Relaxed structures from a DFT study of Ag on Zn's site next to a vacancy of Zn in ZnO (P63mc)

They can include metastable forms and reference structures, such as a clean host or a free molecule. Learned potentials proposed many of the starting structures, and made any amorphous part.

A periodic cell (AgO150Zn148, net moment 1 μB), relaxed in DD-r2SCAN (23.1% exact exchange):
299
Lattice="16.1289 0 0 -8.0644 13.968 0 0 0 15.5288" pbc="T T T"
Zn 9.677 7.486 0.005
Zn -4.861 10.324 0.033
Zn -1.617 10.25 0.001
Zn 4.841 10.25 0.001
Zn 8.086 10.324 0.033
Zn -3.194 13.075 0.01
Zn 6.418 13.075 0.01
Ag -6.452 13.556 0.494
O -0.05 1.805 1.871
O 3.275 1.805 1.871
O 1.612 4.624 1.944
O 6.463 1.839 1.965
O 12.891 1.839 1.965
O 9.677 1.856 1.964
O -1.591 4.619 1.96
O 4.815 4.619 1.96
O 8.058 4.641 1.966
O 11.295 4.641 1.966
O -3.204 7.398 1.963
O 0.008 7.428 1.962
O 3.216 7.428 1.962
O 6.428 7.398 1.963
O 9.677 7.429 1.974
O -4.786 10.139 1.99
O 8.01 10.139 1.99
O -1.593 10.219 1.973
O 1.612 10.229 1.964
O 4.817 10.219 1.973
O -3.185 12.998 1.983
O 0.014 13.026 1.962
O 3.21 13.026 1.962
O 6.41 12.998 1.983
O -6.452 12.526 2.073
Zn 0.034 3.604 2.524
Zn 3.191 3.604 2.524
Zn 4.807 0.914 2.554
Zn 8.069 0.919 2.579
Zn 11.285 0.919 2.579
Zn 14.546 0.914 2.554
Zn 6.437 3.703 2.566
Zn 9.677 3.718 2.576
Zn 12.916 3.703 2.566
Zn -1.59 6.471 2.574
Zn 1.612 6.474 2.569
Zn 4.814 6.471 2.574
Zn 8.06 6.505 2.58
Zn 11.294 6.505 2.58
Zn -3.175 9.243 2.595
Zn 6.399 9.243 2.595
Zn 0.014 9.283 2.585
Zn 3.21 9.283 2.585
Zn 9.677 9.302 2.584
Zn -4.701 11.984 2.629
Zn 7.926 11.984 2.629
Zn -1.571 12.078 2.593
Zn 1.612 12.087 2.586
Zn 4.796 12.078 2.593
O 4.858 0.902 4.544
O 14.495 0.902 4.544
O 0.001 3.699 4.519
O 3.223 3.699 4.519
O 6.451 3.709 4.545
O 12.903 3.709 4.545
O -1.606 6.502 4.549
O 1.612 6.497 4.544
O 4.83 6.502 4.549
O 8.074 0.911 4.554
O 11.279 0.911 4.554
O 9.677 3.715 4.551
O 8.062 6.508 4.556
O 11.292 6.508 4.556
O -3.203 9.281 4.569
O 0.006 9.293 4.558
O 3.218 9.293 4.558
O 6.428 9.281 4.569
O 9.677 9.298 4.564
O -4.801 12.055 4.586
O -1.596 12.081 4.564
O 1.612 12.086 4.558
O 4.821 12.081 4.564
O 8.025 12.055 4.586
O 1.612 0.886 4.812
Zn -1.61 4.641 5.142
Zn 1.612 4.633 5.135
Zn 4.834 4.641 5.142
Zn 6.47 1.849 5.155
Zn 12.884 1.849 5.155
Zn -0.098 1.887 5.165
Zn 3.322 1.887 5.165
Zn 9.677 1.856 5.167
Zn 8.062 4.644 5.162
Zn 11.291 4.644 5.162
Zn -3.217 7.419 5.179
Zn 0.005 7.431 5.165
Zn 3.22 7.431 5.165
Zn 6.442 7.419 5.179
Zn 9.677 7.431 5.175
Zn -4.821 10.177 5.192
Zn -1.601 10.222 5.186
Zn 1.612 10.228 5.178
Zn 4.825 10.222 5.186
Zn 8.046 10.177 5.192
Zn -6.452 12.872 5.157
Zn -3.196 13.019 5.182
Zn 0.009 13.023 5.18
Zn 3.216 13.023 5.18
Zn 6.42 13.019 5.182
O -0.004 1.848 7.126
O 3.228 1.848 7.126
O 6.452 1.856 7.13
O 9.677 1.86 7.139
O 12.902 1.856 7.13
O -1.612 4.647 7.119
O 1.612 4.644 7.112
O 4.837 4.647 7.119
O 8.065 4.654 7.136
O 11.289 4.654 7.136
O -0.001 7.441 7.138
O 3.226 7.441 7.138
O 1.612 10.236 7.15
O -6.452 13.018 7.12
O -3.221 13.027 7.148
O 6.446 13.027 7.148
O -3.227 7.443 7.15
O 6.451 7.443 7.15
O 9.677 7.449 7.15
O -4.84 10.227 7.158
O -1.615 10.234 7.157
O 4.839 10.234 7.157
O 8.065 10.227 7.158
O 0 13.029 7.15
O 3.225 13.029 7.15
Zn 1.612 0.913 7.748
Zn 0 3.724 7.737
Zn 3.225 3.724 7.737
Zn 6.452 3.721 7.743
Zn 12.901 3.721 7.743
Zn 1.612 6.507 7.743
Zn 4.851 0.918 7.758
Zn 8.066 0.927 7.756
Zn 11.287 0.927 7.756
Zn 14.503 0.918 7.758
Zn 9.677 3.723 7.755
Zn -1.613 6.508 7.753
Zn 4.837 6.508 7.753
Zn 8.066 6.513 7.764
Zn 11.287 6.513 7.764
Zn -3.225 9.302 7.781
Zn 0.001 9.301 7.764
Zn 3.224 9.301 7.764
Zn 6.45 9.302 7.781
Zn 9.677 9.304 7.792
Zn -4.831 12.091 7.76
Zn -1.609 12.096 7.775
Zn 1.612 12.097 7.768
Zn 4.833 12.096 7.775
Zn 8.055 12.091 7.76
O 1.612 0.933 9.713
O 4.846 0.926 9.723
O 8.067 0.933 9.725
O 11.286 0.933 9.725
O 14.507 0.926 9.723
O -0.005 3.736 9.702
O 3.229 3.736 9.702
O 6.455 3.73 9.714
O 9.677 3.73 9.726
O 12.898 3.73 9.714
O -1.619 6.527 9.723
O 1.612 6.525 9.713
O 4.844 6.527 9.723
O 8.068 6.527 9.736
O 11.286 6.527 9.736
O -0.003 9.315 9.734
O 3.228 9.315 9.734
O -4.839 12.111 9.724
O -1.618 12.11 9.744
O 1.612 12.107 9.738
O 4.842 12.11 9.744
O 8.063 12.111 9.724
O -3.238 9.324 9.751
O 6.462 9.324 9.751
O 9.677 9.331 9.763
Zn -0.011 1.873 10.308
Zn 3.236 1.873 10.308
Zn 6.457 1.87 10.337
Zn 9.677 1.868 10.345
Zn 12.896 1.87 10.337
Zn -1.621 4.663 10.332
Zn 1.612 4.663 10.321
Zn 4.845 4.663 10.332
Zn 8.065 4.662 10.346
Zn 11.289 4.662 10.346
Zn -0.001 7.45 10.343
Zn 3.226 7.45 10.343
Zn -6.452 13.031 10.338
Zn -3.229 7.457 10.355
Zn 6.454 7.457 10.355
Zn 9.677 7.462 10.362
Zn -1.614 10.245 10.359
Zn 1.612 10.243 10.351
Zn 4.839 10.245 10.359
Zn -4.84 10.265 10.391
Zn 8.065 10.265 10.391
Zn -3.234 13.035 10.367
Zn -0.001 13.041 10.351
Zn 3.226 13.041 10.351
Zn 6.458 13.035 10.367
O -0.02 1.89 12.272
O 3.244 1.89 12.272
O 6.461 1.879 12.304
O 9.677 1.875 12.315
O 12.892 1.879 12.304
O -1.628 4.678 12.299
O 1.612 4.673 12.286
O 4.853 4.678 12.299
O 8.067 4.676 12.316
O 11.286 4.676 12.316
O -3.235 7.478 12.326
O -0.004 7.457 12.312
O 3.228 7.457 12.312
O 6.459 7.478 12.326
O 9.677 7.485 12.333
O 1.612 10.247 12.321
O -1.617 10.253 12.327
O 4.841 10.253 12.327
O -3.247 13.041 12.338
O -0.004 13.045 12.321
O 3.229 13.045 12.321
O 6.471 13.041 12.338
O -6.452 13.054 12.301
O -4.846 10.304 12.366
O 8.07 10.304 12.366
Zn 1.612 0.959 12.809
Zn 4.845 0.948 12.912
Zn 8.065 0.941 12.935
Zn 11.288 0.941 12.935
Zn 14.508 0.948 12.912
Zn 6.455 3.738 12.933
Zn 9.677 3.737 12.935
Zn 12.898 3.738 12.933
Zn -0.007 3.751 12.898
Zn 3.231 3.751 12.898
Zn -1.622 6.535 12.932
Zn 1.612 6.529 12.927
Zn 4.846 6.535 12.932
Zn 8.068 6.536 12.941
Zn 11.285 6.536 12.941
Zn -0.003 9.318 12.937
Zn 3.228 9.318 12.937
Zn -1.621 12.117 12.939
Zn 1.612 12.111 12.932
Zn 4.845 12.117 12.939
Zn -3.238 9.34 12.954
Zn 6.463 9.34 12.954
Zn 9.677 9.344 12.966
Zn -4.873 12.163 13.035
Zn 8.097 12.163 13.035
O 1.612 1.09 14.749
O 4.863 0.949 14.872
O 8.069 0.937 14.903
O 11.284 0.937 14.903
O 14.49 0.949 14.872
O 6.456 3.739 14.902
O 9.677 3.737 14.905
O 12.897 3.739 14.902
O -0.01 3.779 14.859
O 3.235 3.779 14.859
O -1.627 6.543 14.901
O 1.612 6.536 14.894
O 4.851 6.543 14.901
O 8.071 6.54 14.911
O 11.282 6.54 14.911
O -0.006 9.318 14.907
O 3.23 9.318 14.907
O -3.254 9.356 14.923
O 6.478 9.356 14.923
O 9.677 9.359 14.936
O -1.609 12.113 14.91
O 1.612 12.105 14.902
O 4.834 12.113 14.91
O -4.874 12.223 15.013
O 8.099 12.223 15.013
Zn -0.056 1.936 15.495
Zn 3.28 1.936 15.495
Zn 6.461 1.877 15.527
Zn 9.677 1.874 15.523
Zn 12.892 1.877 15.527
Zn -1.623 4.68 15.523
Zn 1.612 4.67 15.506
Zn 4.847 4.68 15.523
Zn 8.066 4.675 15.524
Zn 11.287 4.675 15.524
Zn -3.238 7.482 15.523
Zn -0.003 7.454 15.52
Zn 3.228 7.454 15.52
Zn 6.462 7.482 15.523
Zn 1.612 10.243 15.521
Zn 0.007 13.044 15.52
Zn 3.218 13.044 15.52

A periodic cell (AgO150Zn148, charge -1), relaxed in DD-r2SCAN (23.1% exact exchange):
299
Lattice="16.1289 0 0 -8.0644 13.968 0 0 0 15.5288" pbc="T T T"
Zn -3.237 7.484 -0.001
Zn 6.461 7.484 -0.001
Zn 9.677 7.49 0.009
Zn -4.862 10.333 0.037
Zn -1.619 10.252 0.006
Zn 4.843 10.252 0.006
Zn 8.086 10.333 0.037
Zn -3.197 13.082 0.002
Zn 6.421 13.082 0.002
Ag -6.452 13.542 0.444
O -0.08 1.824 1.818
O 3.305 1.824 1.818
O 1.612 4.62 1.933
O 6.463 1.838 1.959
O 12.89 1.838 1.959
O 9.677 1.855 1.966
O -1.59 4.621 1.954
O 4.814 4.621 1.954
O 8.058 4.642 1.967
O 11.296 4.642 1.967
O -3.202 7.4 1.966
O 0.009 7.428 1.964
O 3.215 7.428 1.964
O 6.427 7.4 1.966
O 9.677 7.431 1.976
O -4.781 10.14 1.99
O 8.005 10.14 1.99
O -1.592 10.221 1.976
O 1.612 10.23 1.968
O 4.816 10.221 1.976
O -6.452 12.46 1.982
O -3.192 13 1.972
O 0.012 13.026 1.965
O 3.212 13.026 1.965
O 6.416 13 1.972
Zn 0.039 3.591 2.534
Zn 3.186 3.591 2.534
Zn 4.793 0.918 2.564
Zn 8.064 0.922 2.584
Zn 11.29 0.922 2.584
Zn 14.56 0.918 2.564
Zn 6.431 3.701 2.566
Zn 9.677 3.718 2.579
Zn 12.922 3.701 2.566
Zn -1.589 6.466 2.579
Zn 1.612 6.463 2.572
Zn 4.814 6.466 2.579
Zn 8.059 6.506 2.583
Zn 11.294 6.506 2.583
Zn -3.176 9.246 2.603
Zn 6.401 9.246 2.603
Zn 0.013 9.283 2.59
Zn 3.211 9.283 2.59
Zn 9.677 9.31 2.583
Zn -4.714 11.998 2.636
Zn 7.939 11.998 2.636
Zn -1.582 12.084 2.596
Zn 1.612 12.089 2.59
Zn 4.806 12.084 2.596
O 4.86 0.909 4.539
O 14.494 0.909 4.539
O -0.006 3.697 4.514
O 3.23 3.697 4.514
O 6.456 3.712 4.542
O 12.898 3.712 4.542
O 1.612 6.491 4.545
O 8.072 0.915 4.556
O 11.281 0.915 4.556
O 9.677 3.717 4.552
O -1.608 6.498 4.552
O 4.833 6.498 4.552
O 8.062 6.508 4.558
O 11.291 6.508 4.558
O -3.207 9.281 4.573
O 0.005 9.293 4.562
O 3.22 9.293 4.562
O 6.431 9.281 4.573
O 9.677 9.292 4.562
O -4.81 12.052 4.58
O -1.602 12.084 4.565
O 1.612 12.088 4.561
O 4.827 12.084 4.565
O 8.034 12.052 4.58
O 1.612 0.885 4.856
Zn 0.01 1.823 5.124
Zn 3.214 1.823 5.124
Zn -1.6 4.625 5.142
Zn 1.612 4.608 5.128
Zn 4.825 4.625 5.142
Zn -6.452 13 5.135
Zn 6.451 1.849 5.156
Zn 12.903 1.849 5.156
Zn 9.677 1.856 5.168
Zn 8.06 4.644 5.164
Zn 11.293 4.644 5.164
Zn -3.217 7.419 5.181
Zn 0.005 7.424 5.164
Zn 3.219 7.424 5.164
Zn 6.442 7.419 5.181
Zn 9.677 7.433 5.177
Zn -4.831 10.195 5.191
Zn -1.606 10.226 5.186
Zn 1.612 10.228 5.179
Zn 4.831 10.226 5.186
Zn 8.056 10.195 5.191
Zn -3.219 13.031 5.175
Zn 0.002 13.027 5.178
Zn 3.222 13.027 5.178
Zn 6.444 13.031 5.175
O 3.266 1.87 7.15
O 6.466 1.857 7.131
O 9.677 1.861 7.14
O 12.887 1.857 7.131
O -1.621 4.658 7.12
O 1.612 4.653 7.109
O 4.845 4.658 7.12
O 8.067 4.656 7.138
O 11.286 4.656 7.138
O -0.001 7.445 7.137
O 3.225 7.445 7.137
O -3.215 13.021 7.145
O 0.003 13.027 7.15
O 3.221 13.027 7.15
O 6.439 13.021 7.145
O -0.041 1.87 7.15
O -3.227 7.441 7.152
O 6.451 7.441 7.152
O 9.677 7.446 7.153
O -4.834 10.213 7.159
O -1.611 10.232 7.158
O 1.612 10.236 7.151
O 4.835 10.232 7.158
O 8.058 10.213 7.159
O -6.452 12.968 7.158
Zn 1.612 0.911 7.606
Zn 4.85 0.921 7.744
Zn 14.504 0.921 7.744
Zn -0.003 3.721 7.722
Zn 3.227 3.721 7.722
Zn 6.45 3.72 7.738
Zn 12.904 3.72 7.738
Zn 1.612 6.506 7.737
Zn 8.068 0.926 7.755
Zn 11.285 0.926 7.755
Zn 9.677 3.723 7.755
Zn -1.612 6.509 7.751
Zn 4.836 6.509 7.751
Zn 8.065 6.513 7.765
Zn 11.288 6.513 7.765
Zn -3.222 9.3 7.78
Zn 0.002 9.301 7.765
Zn 3.223 9.301 7.765
Zn 6.446 9.3 7.78
Zn 9.677 9.307 7.787
Zn -4.831 12.086 7.752
Zn -1.61 12.096 7.769
Zn 1.612 12.097 7.769
Zn 4.834 12.096 7.769
Zn 8.056 12.086 7.752
O 1.612 0.932 9.649
O 4.859 0.923 9.721
O 8.071 0.931 9.726
O 11.282 0.931 9.726
O 14.495 0.923 9.721
O -0.008 3.748 9.699
O 3.232 3.748 9.699
O 6.459 3.732 9.712
O 9.677 3.73 9.729
O 12.894 3.732 9.712
O -1.62 6.532 9.724
O 1.612 6.534 9.71
O 4.844 6.532 9.724
O 8.068 6.527 9.739
O 11.285 6.527 9.739
O -0.002 9.316 9.737
O 3.226 9.316 9.737
O -4.828 12.101 9.726
O -1.61 12.105 9.741
O 1.612 12.105 9.74
O 4.834 12.105 9.741
O 8.053 12.101 9.726
O -3.234 9.321 9.753
O 6.458 9.321 9.753
O 9.677 9.326 9.762
Zn 0.002 1.865 10.252
Zn 3.223 1.865 10.251
Zn 6.458 1.871 10.329
Zn 9.677 1.868 10.347
Zn 12.895 1.871 10.329
Zn -1.621 4.663 10.324
Zn 1.612 4.665 10.305
Zn 4.846 4.663 10.324
Zn 8.065 4.662 10.346
Zn 11.289 4.662 10.346
Zn -0.001 7.45 10.343
Zn 3.226 7.45 10.343
Zn -6.452 13.046 10.283
Zn -3.229 7.457 10.357
Zn 6.454 7.457 10.357
Zn 9.677 7.462 10.363
Zn -1.614 10.245 10.359
Zn 1.612 10.243 10.354
Zn 4.839 10.245 10.359
Zn -4.841 10.263 10.386
Zn 8.065 10.263 10.386
Zn -3.231 13.034 10.353
Zn -0.001 13.041 10.351
Zn 3.225 13.041 10.351
Zn 6.455 13.034 10.353
O -0.021 1.891 12.233
O 3.245 1.891 12.233
O 6.467 1.883 12.297
O 9.677 1.876 12.317
O 12.886 1.883 12.297
O -1.634 4.681 12.292
O 1.612 4.679 12.272
O 4.858 4.681 12.292
O 8.069 4.677 12.318
O 11.284 4.677 12.318
O -3.235 7.478 12.329
O -0.004 7.459 12.313
O 3.228 7.459 12.314
O 6.459 7.478 12.329
O 9.677 7.484 12.336
O 1.612 10.247 12.325
O -1.615 10.252 12.329
O 4.84 10.252 12.329
O -3.24 13.038 12.326
O -0.003 13.045 12.322
O 3.227 13.045 12.322
O 6.465 13.038 12.326
O -6.452 13.054 12.264
O -4.846 10.298 12.362
O 8.07 10.298 12.362
Zn 1.612 0.961 12.77
Zn 8.063 0.942 12.935
Zn 11.29 0.942 12.935
Zn 4.841 0.951 12.882
Zn 14.512 0.951 12.882
Zn -0.006 3.747 12.868
Zn 3.23 3.747 12.868
Zn 6.454 3.739 12.931
Zn 9.677 3.737 12.938
Zn 12.899 3.739 12.931
Zn -1.621 6.534 12.934
Zn 1.612 6.526 12.927
Zn 4.846 6.534 12.934
Zn 8.068 6.537 12.945
Zn 11.286 6.537 12.945
Zn -0.004 9.318 12.941
Zn 3.228 9.318 12.941
Zn -1.622 12.118 12.94
Zn 1.612 12.112 12.936
Zn 4.846 12.118 12.94
Zn -3.239 9.341 12.956
Zn 6.463 9.341 12.956
Zn 9.677 9.345 12.968
Zn -4.875 12.166 13.005
Zn 8.1 12.166 13.005
O 1.612 1.092 14.713
O 4.869 0.947 14.841
O 14.485 0.947 14.841
O -0.01 3.787 14.829
O 3.235 3.787 14.829
O 8.07 0.938 14.903
O 11.284 0.938 14.903
O 6.456 3.74 14.899
O 9.677 3.738 14.908
O 12.898 3.74 14.899
O -1.627 6.544 14.902
O 1.612 6.537 14.894
O 4.852 6.544 14.902
O 8.071 6.541 14.913
O 11.282 6.541 14.913
O -0.006 9.319 14.911
O 3.23 9.319 14.911
O -3.254 9.357 14.925
O 6.478 9.357 14.925
O 9.677 9.362 14.937
O -1.608 12.113 14.91
O 1.612 12.105 14.906
O 4.832 12.113 14.91
O -4.867 12.222 14.982
O 8.091 12.222 14.982
Zn -0.056 1.938 15.456
Zn 3.281 1.938 15.456
Zn 6.453 1.875 15.525
Zn 9.677 1.874 15.527
Zn 12.9 1.875 15.525
Zn -1.616 4.676 15.521
Zn 1.612 4.663 15.498
Zn 4.84 4.676 15.521
Zn 8.064 4.674 15.527
Zn 11.29 4.674 15.527
Zn -0.003 7.452 15.524
Zn 3.227 7.452 15.524
Zn 1.612 10.244 15.526
Zn 0.005 13.046 15.524
Zn 3.219 13.046 15.524

A periodic cell (AgO150Zn148, charge -2, net moment 1 μB), relaxed in DD-r2SCAN (23.1% exact exchange):
299
Lattice="16.1289 0 0 -8.0644 13.968 0 0 0 15.5288" pbc="T T T"
Zn 6.435 1.863 -0.001
Zn 9.677 1.868 0
Zn 12.919 1.863 -0.001
Zn -1.613 4.671 -0.001
Zn 4.838 4.671 -0.001
Zn 8.061 4.661 0.003
Zn 11.292 4.661 0.003
Zn -3.234 7.467 0
Zn 6.459 7.467 0
Zn 9.677 7.471 0.009
Zn -4.854 10.304 0.012
Zn 8.079 10.304 0.012
Ag -6.452 13.499 0.418
O -0.145 1.914 1.837
O 3.37 1.914 1.837
O 1.612 4.66 1.936
O 6.478 1.846 1.962
O 12.875 1.846 1.962
O 9.677 1.859 1.969
O 8.061 4.645 1.971
O 11.292 4.645 1.971
O -1.612 4.662 1.961
O 4.837 4.662 1.961
O -3.213 7.415 1.968
O 0.005 7.448 1.966
O 3.219 7.448 1.966
O 6.437 7.415 1.968
O 9.677 7.434 1.978
O -4.79 10.151 1.974
O -1.596 10.231 1.972
O 1.612 10.239 1.969
O 4.82 10.231 1.972
O 8.014 10.151 1.974
O -3.189 13.009 1.965
O 0.015 13.03 1.968
O 3.21 13.03 1.968
O 6.414 13.009 1.965
O -6.452 12.616 2.177
Zn 0.027 3.652 2.542
Zn 3.197 3.652 2.542
Zn 4.794 0.922 2.556
Zn 8.066 0.924 2.585
Zn 11.287 0.924 2.585
Zn 14.559 0.922 2.556
Zn 6.428 3.704 2.563
Zn 9.677 3.719 2.581
Zn 12.925 3.704 2.563
Zn -1.597 6.497 2.584
Zn 1.612 6.495 2.573
Zn 4.821 6.497 2.584
Zn 8.061 6.509 2.582
Zn 11.293 6.509 2.582
Zn -3.189 9.266 2.593
Zn 0.008 9.301 2.588
Zn 3.216 9.301 2.588
Zn 6.413 9.266 2.593
Zn 9.677 9.324 2.574
Zn -4.732 12.015 2.631
Zn 7.956 12.015 2.631
Zn -1.59 12.096 2.587
Zn 1.612 12.096 2.591
Zn 4.815 12.096 2.588
O 4.865 0.916 4.539
O 14.488 0.916 4.539
O -0.007 3.725 4.527
O 3.232 3.725 4.527
O 6.456 3.72 4.544
O 12.897 3.72 4.544
O 1.612 6.512 4.548
O 8.075 0.921 4.559
O 11.278 0.921 4.559
O 9.677 3.72 4.556
O -1.609 6.513 4.558
O 4.833 6.513 4.558
O 8.062 6.51 4.559
O 11.291 6.51 4.559
O -3.206 9.284 4.567
O 0.005 9.303 4.562
O 3.219 9.303 4.562
O 6.431 9.284 4.567
O 9.677 9.293 4.557
O -4.789 12.05 4.601
O -1.596 12.091 4.561
O 1.612 12.094 4.563
O 4.82 12.091 4.561
O 8.013 12.05 4.601
O 1.612 0.903 4.928
Zn 0 1.843 5.107
Zn 3.225 1.843 5.107
Zn -1.608 4.64 5.146
Zn 1.612 4.629 5.135
Zn 4.832 4.64 5.146
Zn -6.452 12.998 5.071
Zn 6.453 1.856 5.152
Zn 9.677 1.86 5.173
Zn 12.901 1.856 5.152
Zn 8.061 4.647 5.165
Zn 11.292 4.647 5.165
Zn -3.221 7.428 5.18
Zn 0.004 7.438 5.168
Zn 3.221 7.438 5.168
Zn 6.446 7.428 5.18
Zn 9.677 7.437 5.171
Zn -4.832 10.2 5.186
Zn -1.61 10.235 5.179
Zn 1.612 10.236 5.18
Zn 4.835 10.235 5.179
Zn 8.057 10.2 5.186
Zn -3.214 13.039 5.172
Zn 0.003 13.032 5.177
Zn 3.222 13.032 5.177
Zn 6.439 13.039 5.172
O -0.054 1.885 7.139
O 3.278 1.885 7.139
O 6.472 1.863 7.129
O 9.677 1.863 7.145
O 12.881 1.863 7.129
O -1.626 4.666 7.123
O 1.612 4.666 7.114
O 4.85 4.666 7.123
O 8.068 4.656 7.139
O 11.285 4.656 7.139
O 9.677 7.44 7.146
O -0.001 7.451 7.141
O 3.225 7.451 7.141
O -6.452 12.96 7.127
O -3.207 13.026 7.145
O 0.006 13.031 7.15
O 3.219 13.031 7.15
O 6.432 13.026 7.145
O -3.227 7.442 7.151
O 6.452 7.442 7.151
O -4.831 10.207 7.156
O -1.609 10.235 7.152
O 1.612 10.24 7.152
O 4.833 10.235 7.152
O 8.056 10.207 7.156
Zn 1.612 0.91 7.538
Zn 4.85 0.927 7.734
Zn 14.503 0.927 7.734
Zn -0.003 3.728 7.719
Zn 3.227 3.728 7.719
Zn 6.449 3.721 7.741
Zn 12.904 3.721 7.741
Zn 1.612 6.514 7.745
Zn -4.836 12.091 7.728
Zn 8.06 12.091 7.728
Zn 8.067 0.928 7.758
Zn 11.286 0.928 7.758
Zn 9.677 3.724 7.759
Zn -1.611 6.515 7.755
Zn 4.836 6.515 7.755
Zn 8.065 6.514 7.764
Zn 11.288 6.514 7.764
Zn -3.219 9.302 7.775
Zn 0.001 9.307 7.768
Zn 3.223 9.307 7.768
Zn 6.444 9.302 7.775
Zn 9.677 9.304 7.773
Zn -1.609 12.099 7.766
Zn 1.612 12.101 7.771
Zn 4.833 12.099 7.766
O 1.612 0.931 9.602
O 4.86 0.925 9.707
O 8.07 0.931 9.729
O 11.283 0.931 9.729
O 14.493 0.925 9.707
O 6.458 3.73 9.714
O 9.677 3.728 9.732
O 12.895 3.73 9.714
O -0.006 3.751 9.693
O 3.23 3.751 9.693
O -1.618 6.53 9.726
O 1.612 6.536 9.716
O 4.842 6.53 9.726
O 8.066 6.522 9.736
O 11.287 6.522 9.736
O -3.227 9.315 9.744
O -0.001 9.316 9.738
O 3.225 9.316 9.738
O 6.451 9.315 9.744
O 9.677 9.314 9.743
O -4.829 12.098 9.704
O -1.606 12.103 9.735
O 1.612 12.106 9.741
O 4.83 12.103 9.735
O 8.053 12.098 9.704
Zn 0.011 1.859 10.233
Zn 3.213 1.859 10.233
Zn 6.451 1.867 10.335
Zn 12.902 1.867 10.335
Zn -1.617 4.658 10.329
Zn 1.612 4.661 10.311
Zn 4.841 4.658 10.329
Zn -0.002 7.45 10.349
Zn 3.226 7.45 10.349
Zn -3.235 13.035 10.336
Zn 6.459 13.035 10.336
Zn -6.452 13.054 10.264
Zn 9.677 1.866 10.352
Zn 8.062 4.658 10.351
Zn 11.291 4.658 10.351
Zn -3.229 7.454 10.358
Zn 6.454 7.454 10.358
Zn 9.677 7.457 10.362
Zn -1.616 10.246 10.361
Zn 1.612 10.244 10.358
Zn 4.84 10.246 10.361
Zn -4.843 10.26 10.361
Zn 8.067 10.26 10.361
Zn -0.003 13.041 10.355
Zn 3.228 13.041 10.355
O -0.024 1.89 12.204
O 3.249 1.89 12.204
O -6.452 13.055 12.239
O 6.462 1.877 12.3
O 9.677 1.869 12.32
O 12.891 1.877 12.3
O -1.63 4.675 12.293
O 1.612 4.676 12.274
O 4.854 4.675 12.293
O 8.067 4.667 12.32
O 11.287 4.667 12.32
O -3.233 7.466 12.325
O -0.003 7.459 12.317
O 3.227 7.459 12.317
O 6.457 7.466 12.325
O 9.677 7.466 12.33
O 1.612 10.247 12.327
O -4.846 10.27 12.326
O -1.615 10.251 12.328
O 4.84 10.251 12.328
O 8.07 10.27 12.326
O -3.234 13.039 12.299
O -0.003 13.042 12.323
O 3.227 13.042 12.323
O 6.459 13.039 12.299
Zn 1.612 0.961 12.789
Zn 4.825 0.944 12.887
Zn 8.058 0.939 12.94
Zn 11.295 0.939 12.94
Zn 14.529 0.944 12.887
Zn -0.001 3.729 12.88
Zn 3.226 3.729 12.88
Zn 6.447 3.731 12.936
Zn 9.677 3.731 12.941
Zn 12.906 3.731 12.936
Zn -1.618 6.526 12.937
Zn 1.612 6.519 12.932
Zn 4.843 6.526 12.937
Zn 8.066 6.53 12.946
Zn 11.288 6.53 12.946
Zn -0.006 9.319 12.945
Zn 3.23 9.319 12.945
Zn -1.632 12.121 12.942
Zn 1.612 12.113 12.941
Zn 4.856 12.121 12.942
Zn -3.242 9.336 12.95
Zn 6.467 9.336 12.95
Zn 9.677 9.337 12.955
Zn -4.875 12.149 12.978
Zn 8.099 12.149 12.978
O 1.612 1.184 14.692
O 4.857 0.942 14.842
O 14.496 0.942 14.842
O -0.017 3.802 14.832
O 3.241 3.802 14.832
O 8.067 0.94 14.906
O 11.286 0.94 14.906
O 6.454 3.733 14.903
O 9.677 3.732 14.909
O 12.899 3.733 14.903
O -1.623 6.54 14.902
O 1.612 6.543 14.897
O 4.848 6.54 14.902
O 8.069 6.524 14.914
O 11.284 6.524 14.914
O -3.234 9.323 14.914
O -0.004 9.322 14.913
O 3.228 9.322 14.913
O 6.459 9.323 14.914
O 9.677 9.325 14.921
O -4.798 12.125 14.911
O -1.599 12.114 14.908
O 1.612 12.11 14.909
O 4.823 12.114 14.908
O 8.023 12.125 14.911
Zn -0.022 1.929 15.48
Zn 3.247 1.929 15.48
Zn 1.612 4.658 15.495
Zn -0.004 7.454 15.523
Zn 3.229 7.454 15.523
Zn 1.612 10.248 15.526
Zn -1.626 10.256 15.527
Zn 4.85 10.256 15.527
Zn 0.001 13.048 15.525
Zn 3.223 13.048 15.525
Zn -3.229 13.065 15.517
Zn 6.453 13.065 15.517
